{"formula": "O_ads on Pt(111) covered with one monolayer of Ir (strain = -0.5%)", "xc": "the mean of r2SCAN and BEEF-vdW", "O adsorption energy at 1/4 ML [eV]": -2.15, "upright O vibration at 1/4 ML [cm⁻¹]": 454, "energy of swapping the top two layers under oxygen [eV/atom]": 0.20}
{"formula": "elementary diffusion step of antimony along an O-Si⁴⁺-O linkage in amorphous SiO2 (structure C, around site 60, Si-O-Si bridging angles 131° and 129°)", "xc": "HSE06 (VASP, on a learned potential's structure)", "energy change in the hop [eV]": 0.634, "migration barrier [eV]": 2.07}
{"formula": "Σ19(331) Rh grain boundary with P at interstitial sites 1 and 2", "xc": "PET-MAD (a learned potential)", "segregation energy per defect [eV]": -1.42, "boundary energy [J/m²]": -1.68, "excess volume [Å]": 1.67}
{"formula": "platinum jump along Si(IV)-O-Si(IV) in amorphous SiO2 model A with net charge +1 (across bridge 5, Si-O-Si bond angle of 125°)", "xc": "r2SCAN (CP2K, on a learned potential's structure)", "energy change in the hop [eV]": 0.437, "migration barrier [eV]": 0.437}
{"formula": "interstitial Se in the amorphous film of an a-Ti0.50Si0.50/Si contact (site 1, 1 Ti and 7 Si neighbors, wide sample 6)", "xc": "PET-MAD (a learned potential, unrelaxed)", "segregation energy from the bulk [eV]": 1.28}
{"formula": "Σ17(410) grain boundary in W (structure 2) with B at interstitial site 2", "xc": "r2SCAN (our DFT code, on a learned potential's structure)", "specific resistance [fΩ m²]": 1.152}
{"formula": "Σ17(530) grain boundary in W with Cl at interstitial site 1", "xc": "PET-MAD (a learned potential)", "segregation energy per defect [eV]": -2.70, "boundary energy [J/m²]": 0.982, "excess volume [Å]": 0.743}
{"formula": "sulfur replacing germanium at site 3 (surrounded by 1 Ti and 4 Ge) in atomic plane 2 of sample 1 of an amorphous Ti0.50Ge0.50 contact on germanium", "xc": "r2SCAN (VASP, relaxed)", "segregation energy from the bulk [eV]": -1.76, "shift of the electron barrier [eV]": -0.307, "volume added by the dopant [Å³]": -9.05}
{"formula": "Ga_Si in the film at the a-Ti0.50Si0.50/Si interface (sample 15, site 8, neighbors: 7 Ti, 2 Si)", "xc": "DFT (r2SCAN)", "volume added by the dopant [Å³]": 2.46, "energy left once the dopant is taken out [eV]": 0.0026, "volume change left once the dopant is taken out, in size [Å³]": 0.16}
{"formula": "interfacial As hop in entry 27 (rough Si(001)/SiO2, path Si(0)-Si(+2)-O, r(Si-Si) = 2.45 Å, θ(Si-O-Si) = 142°)", "xc": "r2SCAN (VASP, relaxed)", "formation energy relative to the atom in crystalline Si [eV]": 0.745, "energy change in the hop [eV]": 0.960}
{"formula": "Cu Σ3(110) twist GB with substitutional S at the open site", "xc": "r2SCAN (our DFT code, on a learned potential's structure, coarse mesh)", "segregation energy per defect [eV]": -0.769}
{"formula": "O_ads on Co/Ru(0001) capped with one monolayer of Tc", "xc": "r2SCAN (VASP)", "O adsorption energy at 1/4 ML [eV]": -3.72, "O adsorption energy from 1/4 to 1/2 ML [eV]": -3.76, "O adsorption energy from 1/2 to 1 ML [eV]": -3.16, "change in work function at 1/4 ML [eV]": -0.09, "upright O vibration at 1/4 ML [cm⁻¹]": 523}